Task: estimate the B3LYP-D4/C-PCM result for the cleavage of the Ge–Ge bond in Ge(GeH3)(OH)2-GeH3 (Ge cluster model) by H3PO4 in aqueous solution (explicit solvation by 3 further H2O, 1 mol dm⁻³ etchant, by an associative mechanism) (remark: this method missed its lab check; ωB97M-V's barriers for Ge and SiGe are far above those from measured etch rates).
Answer: increase in Gibbs energy at 25 °C across the pair of points setting the barrier in ωB97M-V 143.9 kJ/mol

Task: estimate the DFT-r2SCAN result for the Au vacancy on Al-terminated P21/m AuAl(001) (ideal surface cut, minimum-energy termination, setting with β = 92°) (remark: this method missed its lab check on pure metals' adatoms; its lowest form is Au vacancy plus Al on Au's site plus Au on Al's site; a lower path may exist; may depend on the cell's size; this ideal face wouldn't be stable in equilibrium).
Answer: migration energy barrier in the [010] direction 0.99 eV, barrier height for diffusion in the [010] direction (lowest metastable state on the path taken as zero) 0.40 eV and height of the saddle point above the unreconstructed defect for motion along [010] 0.30 eV